Simulation summary

A neutral Al-on-Ga antisite in GaAl3N3P [Amm2] (64-atom cell) was studied in HSE06, where its computed largest spacing between adjacent energy levels near the Fermi level equals 0.319 eV and its computed highest occupied to lowest unoccupied eigenvalue gap equals 0.319 eV.
Within TASK, arsenic on the gallium site (AsGa) in gallium mononitride (1 in 18) is found to have a computed largest spacing between adjacent energy levels near the Fermi level of 1.804 eV and a computed highest occupied to lowest unoccupied eigenvalue gap of 1.804 eV. Experimentally, undoped GaN (wurtzite, P63mc) has a band gap of 3.4 eV (at Γ).